{"formula": "Al6SbAsTe4", "sg": "#12", "xc": "PET-MAD-S 1.6 (machine-learned potential)", "volume [Å³ per atom]": 23.2}